formula	symmetry	case	functional	band gap of the bands used, in HSE06 with spin-orbit coupling, negative for an overlap [eV]
Al<sub>2</sub>SiTe	I-42d	temperature: 900, bands: hse06, doping: 19	r2SCAN's bands fitted to HSE06's (with spin-orbit coupling)	1.39